formula  space group  system  method  remark  result  measured
RhIr₂V  No. 123  -  LDA  -  theoretical energy band gap 0.00 eV  -
AlB₄N₅  No. 44  +1% biaxial strain in the (001) plane  PET-OMat-S+D3(BJ) (machine-learned potential)  -  energy difference ΔE with respect to the unstrained lattice 2.557 meV per atom; direction-averaged in-plane stress σip (positive for tension) 6.181 GPa  -
L12 Al₃Ti  -  +1% biaxial strain in the (001) plane  HSE06  -  lowest optical phonon frequency at Γ (imaginary shown as negative) 257.4 cm⁻¹  -
Nb4AsP3  C2  -1.5% biaxial strain in the (001) plane  optB88-vdW  -  density of states N(E) averaged over approximately EF ± 0.2 eV 0.119 states/eV per atom  -
Li₆OSI₂  No. 225  -  PBEsol  -  lowest optical phonon frequency at Γ (imaginary shown as negative) 80.86 cm⁻¹  -
NiTe₂  No. 58  -  r2SCAN  -  enthalpy of formation -0.16 eV atom⁻¹  NiTe2 (P-3m1): formation enthalpy -21 kcal/mol (298 K)
CdCa₂NSb  No. 123  -  HSE06  -  bulk modulus 67 GPa  -
Zn₂SnMgTe₄  No. 82  -  PBEsol  -  CBM effective mass 0.42 m₀  -
AlSc₂Y₃N₆  No. 123  -  HSE06  -  enthalpy of formation -1.61 eV atom⁻¹  -
Hf₂YB₆  No. 191  -  PET-OMAD-S (machine-learned potential)  -  average volume per atom 10.4 A^3/atom  -
CsNdS2  P63/mmc  -  r2SCAN  -  highest spin magnetic moment among all atomic sites 3.011 μB  -
PtPd  I41/amd  -  rev-vdW-DF2  -  density of states N(E) averaged over approximately EF ± 0.2 eV 1.981 states/eV per atom; average Fermi velocity 2.768 10⁵ m/s; energy relative to the CuPt-type phase 15.95 meV per atom  -
Zn₅Be₃S₇Se  No. 156  -  PBEsol  -  theoretical smallest direct gap 1.982 eV  -
SnMn₂  No. 139  -  PBEsol  -  theoretical energy band gap 0.00 eV  -
Al₃Ag₄  No. 71  +2% biaxial strain in the (001) plane  PBEsol  without LO-TO splitting  maximum zone-center phonon frequency (no LO-TO splitting) 292 cm⁻¹  -
Ti3GaC  Cmcm  -1.6% uniaxial strain along [001]  r2SCAN+SOC  -  density of states N(E) averaged over approximately EF ± 0.2 eV 0.616 states/eV per atom; energy difference ΔE with respect to the unstrained lattice 3.484 meV per atom; uniaxial normal stress (compression negative) -5.035 GPa  -
ordered In₀.₂₅Al₀.₇₅Sb  No. 121  +2% biaxial strain in the (100) plane, other dimensions held  HSE06  -  theoretical energy band gap 1.31 eV  -
AgBa₂LiSb₂  No. 187  -  PBEsol  -  theoretical energy band gap 0.30 eV  -
CuCNS  P63mc  -  r2SCAN+D3(BJ)  -  enthalpy of formation 0.10 eV atom⁻¹  -
AuCo₄Sc  No. 216  -  SevenNet-0 (machine-learned potential)  -  enthalpy of formation -0.20 eV atom⁻¹  -
ordered YTe₀.₅Se₁.₅  No. 115  -  LDA  -  density of states N(E) averaged over approximately EF ± 0.2 eV 0.159 states/eV per atom  -
W₅Nb₃  No. 5  -  PBEsol  -  Debye temperature (elastic) 353.8 K  -
AuK₂Br₄  No. 123  -  HSEsol  doubtful: a missing or small moment may come from starting with too little spin, or none  theoretical energy band gap 0.00 eV  -
ZnO  -  -2.4% biaxial strain in the (10-10) plane  r2SCAN  -  theoretical energy band gap 1.23 eV  unstrained ZnO (P63mc): band gap 3.2 eV (bulk)
TaNbGe  Fmmm  -1% uniaxial strain along [001]  r2SCAN  -  length of lattice vector a 5.305 Å; lattice parameter b 8.760 Å; lattice parameter c 8.686 Å; D_calc 11.40 g/cm³; mean nearest-neighbour distance 2.664 Å; min. Ta–1NN distance 2.675 Å  -
Hf2TiSe3Te3  P3m1  -  WC  -  density of states N(E) averaged over approximately EF ± 0.2 eV 0.292 states/eV per atom  -
ordered RbMgP₀.₅Sb₀.₅  No. 99  -  AM05  doubtful  hole eff. mass (directional harmonic avg.) 0.539 m₀  -
BaZrSe3  Pm-3m  -  r2SCAN  -  D_calc 5.312 g/cm³; mean nearest-neighbour distance 2.848 Å; length of lattice vector a 5.260 Å; average Se-site bond length (2 nearest neighbors) 2.630 Å  -
Al₂ScN₃  No. 187  +1.5% uniaxial strain along [1-100]  HSE06  -  theoretical smallest direct gap 3.688 eV; energy difference ΔE with respect to the unstrained lattice 1.499 meV per atom; uniaxial normal stress (compression negative) 2.691 GPa  -
InY₂S  No. 166  -  PET-OMat-S (machine-learned potential)  -  bulk modulus 65 GPa  -
CdBeSeTe  No. 24  -  HSE06  -  theoretical energy band gap 2.20 eV  -
Al₉IrMo₂  No. 149  -  r2SCAN+SOC  -  density of states N(E) averaged over approximately EF ± 0.4 eV 0.311 states/eV per atom  -